Computed values

With RPBE, we obtain for diffusion of the pair of substitutional Zn and a vacancy on Si sites along the coincidence interface of tetragonal MoSi2(110) with Ti-terminated TiN(111) (coincidence-site match of 4:9 surface cells, θ = 0.1°, TiN strain 0.9%, 0.6%) (remark: the same calculation in r2SCAN missed its lab check; an idealized interface; may be too low, as the bulk's cell is small) a migration barrier in the easiest direction minus the bulk's, plus the segregation energy of -0.29 eV. With r2SCAN, we obtain for diffusion of the Si vacancy along the coincidence interface of tetragonal WSi2(110) with Ti-terminated TiN(111) (coincidence-site match of 4:9 surface cells, θ = 0.2°, TiN strain 1.2%, 0.4%) (remark: this method missed its lab check; an idealized interface) a migration barrier in the easiest direction minus the bulk's, plus the segregation energy of 0.44 eV. Calculations on diffusion of the interstitial O along the Σ3 (112)[1-10] symmetric tilt grain boundary in CsCl-type IrAl with r2SCAN (remark: not checked against measurements) yield a migration barrier in the easiest direction minus the bulk's, plus the segregation energy of -0.55 eV.